Calculated properties

Compound, System, Functional, Remark, Defect level (-3/-4) above E_V of 4H-SiC [eV], Depth of the -3/-4 charge transition level below the conduction band edge of 4H-SiC [eV], "E(-3/-4) − E_V, with E_V of amorphous SiO2 [eV]", "E_C − E_t (-3/-4, a-SiO2) [eV]"
vacant Si site near the interface of SiO2 on 4H-SiC(11-20), "in 4H-SiC, d = 5.3 Å from interface 1, site CN = 4 (C)", HSE06 hybrid DFT, one site in one model; one charge is only metastable; this method missed its lab check, 3.30, -0.16, 5.68, 1.79